SbAsSSe2 (Cm, No. 8) was studied in r2SCAN+D3(BJ), where its ρ equals 5.199 g/cm^3, its mean NN distance equals 2.566 Å, its unit cell dimension a equals 6.726 Å, its b-axis lattice constant equals 11.61 Å, its cell parameter along the c axis equals 9.754 Å and its cell angle beta (conventional cell) equals 103.3 °.

Within DFT (r2SCAN), Sc2ZrTaNi8Ga4 (Imm2, No. 44) is found to have a ρ of 8.213 g/cm^3, a mean NN distance of 2.465 Å, a unit cell dimension a of 4.035 Å, a b-axis lattice constant of 15.93 Å, a cell parameter along the c axis of 6.988 Å and a Zr–neighbour distance averaged over the 8 closest atoms of 2.668 Å.

Pt12Si3Ge (Cm) was studied in DFT (r2SCAN), where its ρ equals 17.23 g/cm^3, its mean NN distance equals 2.397 Å, its unit cell dimension a equals 7.906 Å, its b-axis lattice constant equals 7.865 Å, its cell parameter along the c axis equals 7.752 Å and its cell angle beta (conventional cell) equals 92.40 °.

Ta12RhAuSb2 (Pmm2, No. 25) was studied in DFT (r2SCAN), where its ρ equals 15.79 g/cm^3, its mean NN distance equals 2.663 Å, its unit cell dimension a equals 5.226 Å, its b-axis lattice constant equals 5.228 Å, its cell parameter along the c axis equals 10.45 Å and its Rh–neighbour distance averaged over the 12 closest atoms equals 2.897 Å.

Within DFT (r2SCAN), MoW3Ru10Cu2 (Imm2, No. 44) is found to have a ρ of 13.43 g/cm^3, a mean NN distance of 2.653 Å, a unit cell dimension a of 5.467 Å, a b-axis lattice constant of 8.636 Å, a cell parameter along the c axis of 9.351 Å and a W–neighbour distance averaged over the 12 closest atoms of 2.699 Å.

Within DFT (r2SCAN), SrAs2SeS3 (P1) is found to have a ρ of 3.522 g/cm^3, a mean NN distance of 2.349 Å, a unit cell dimension a of 5.729 Å, a b-axis lattice constant of 5.960 Å, a cell parameter along the c axis of 6.223 Å and an average distance from S to the nearest atom of 2.213 Å.

Within DFT (r2SCAN), Sc8As4SbPSe2 (C2/m) is found to have a ρ of 4.805 g/cm^3, a mean NN distance of 2.723 Å, a unit cell dimension a of 13.50 Å, a b-axis lattice constant of 7.800 Å, a cell parameter along the c axis of 7.796 Å and a cell angle beta (conventional cell) of 125.3 °.

Zr2Ni3Ir (R-3m, No. 166) was studied in DFT (r2SCAN), where its ρ equals 10.49 g/cm^3, its mean NN distance equals 2.605 Å, its unit cell dimension a equals 4.891 Å, its cell parameter along the c axis equals 12.62 Å, its Ni–neighbour distance averaged over the 6 closest atoms equals 2.475 Å and its Ir–neighbour distance averaged over the 6 closest atoms equals 2.533 Å.

Within DFT (PBEsol), Ce2Pt5RhB2 (I4/mmm) is found to have a ρ of 14.32 g/cm^3, a mean NN distance of 2.328 Å, a unit cell dimension a of 6.116 Å, a cell parameter along the c axis of 8.555 Å, a Rh–neighbour distance averaged over the 2 closest atoms of 2.135 Å and a Pt–neighbour distance averaged over the 2 closest atoms of 2.159 Å.

Hf3ZrCo4Ni4Zn4 (P-43m, No. 215) was studied in DFT (r2SCAN), where its ρ equals 10.50 g/cm^3, its mean NN distance equals 2.588 Å, its unit cell dimension a equals 5.990 Å, its Zr–neighbour distance averaged over the 8 closest atoms equals 2.606 Å and its Hf–neighbour distance averaged over the 8 closest atoms equals 2.590 Å.

Within DFT (r2SCAN), Cu6V2S4TeSe3 (Cm) is found to have a ρ of 4.818 g/cm^3, a mean NN distance of 2.279 Å, a unit cell dimension a of 13.31 Å, a b-axis lattice constant of 7.974 Å, a cell parameter along the c axis of 7.651 Å and a cell angle beta (conventional cell) of 124.1 °.

Within hybrid DFT (HSE06), ordered RuSi0.5Ge0.5 (P2_1, No. 4) is found to have a ρ of 9.345 g/cm^3, a mean NN distance of 2.398 Å, a Si–neighbour distance averaged over the 13 closest atoms of 2.737 Å and a Ge–neighbour distance averaged over the 13 closest atoms of 2.747 Å.

Ta2V2CrMn (P4mm, No. 99) was studied in DFT (r2SCAN), where its ρ equals 11.25 g/cm^3, its mean NN distance equals 2.560 Å, its V–neighbour distance averaged over the 14 closest atoms equals 2.808 Å and its Ta–neighbour distance averaged over the 14 closest atoms equals 2.828 Å.

TiSn2TaSe8 (P2/m, No. 10) was studied in r2SCAN+D3(BJ), where its ρ equals 6.142 g/cm^3, its mean NN distance equals 2.605 Å, its unit cell dimension a equals 6.090 Å, its b-axis lattice constant equals 3.664 Å, its cell parameter along the c axis equals 13.30 Å and its cell angle beta (conventional cell) equals 90.28 °.

Within DFT (PBEsol), Ti4Co16Cu3Ni (P-43m, No. 215) is found to have a ρ of 8.359 g/cm^3, a mean NN distance of 2.421 Å, a unit cell dimension a of 6.502 Å, a Cu–neighbour distance averaged over the 16 closest atoms of 2.730 Å and a Ni–neighbour distance averaged over the 16 closest atoms of 2.710 Å.

Mo4Mn5CrFe2 (C2/m, No. 12) was studied in DFT (r2SCAN), where its ρ equals 9.389 g/cm^3, its mean NN distance equals 2.454 Å, its unit cell dimension a equals 8.017 Å, its b-axis lattice constant equals 4.651 Å, its cell parameter along the c axis equals 8.264 Å and its cell angle beta (conventional cell) equals 109.3 °.

BaIrPtS5O (P1) was studied in DFT (r2SCAN), where its ρ equals 5.741 g/cm^3, its mean NN distance equals 2.241 Å, its unit cell dimension a equals 5.735 Å, its b-axis lattice constant equals 5.742 Å, its cell parameter along the c axis equals 6.737 Å and its O–neighbour distance averaged over the 2 closest atoms equals 2.030 Å.

Within hybrid DFT (HSE06), In4Al4As5PSb2 (P1) is found to have a ρ of 4.747 g/cm^3, a mean NN distance of 2.515 Å, a unit cell dimension a of 7.287 Å, a b-axis lattice constant of 8.433 Å, a cell parameter along the c axis of 8.469 Å and a P–neighbour distance averaged over the 4 closest atoms of 2.502 Å.

Within r2SCAN+D3(BJ), Al5GaSe6 (Cm) is found to have a ρ of 3.767 g/cm^3, a mean NN distance of 2.441 Å, a unit cell dimension a of 6.507 Å, a b-axis lattice constant of 11.27 Å, a cell parameter along the c axis of 8.439 Å and a cell angle beta (conventional cell) of 104.9 °.

Within hybrid DFT (HSE06), BaSrCd2Cr4O16 (P-4m2, No. 115) is found to have a ρ of 4.243 g/cm^3, a mean NN distance of 1.771 Å, a unit cell dimension a of 7.407 Å, a cell parameter along the c axis of 6.519 Å, a Sr–neighbour distance averaged over the 8 closest atoms of 2.556 Å and a Ba–neighbour distance averaged over the 8 closest atoms of 2.604 Å.

AgPSe (Pnma) was studied in DFT (r2SCAN), where its ρ equals 5.308 g/cm^3, its mean NN distance equals 2.290 Å, its unit cell dimension a equals 12.41 Å, its b-axis lattice constant equals 3.650 Å, its cell parameter along the c axis equals 6.016 Å and its Ag–neighbour distance averaged over the 4 closest atoms equals 2.617 Å.

CrWTiHf2N5 (Imm2) was studied in DFT (r2SCAN) (remark: doubtful), where its ρ equals 11.34 g/cm^3, its mean NN distance equals 2.139 Å, its unit cell dimension a equals 3.106 Å, its b-axis lattice constant equals 4.372 Å, its cell parameter along the c axis equals 15.34 Å and its Cr–neighbour distance averaged over the 6 closest atoms equals 2.127 Å.

Li2Cu2In8AsP3S8 (Pm, No. 6) was studied in DFT (r2SCAN), where its ρ equals 4.395 g/cm^3, its mean NN distance equals 2.436 Å, its unit cell dimension a equals 8.166 Å, its b-axis lattice constant equals 4.076 Å, its cell parameter along the c axis equals 16.84 Å and its cell angle beta (conventional cell) equals 90.01 °.

Within r2SCAN+rVV10, ZrSnPtSe4S2 (Cm, No. 8) is found to have a ρ of 6.097 g/cm^3, a mean NN distance of 2.531 Å, a unit cell dimension a of 18.69 Å, a b-axis lattice constant of 3.737 Å, a cell parameter along the c axis of 6.125 Å and a cell angle beta (conventional cell) of 91.50 °.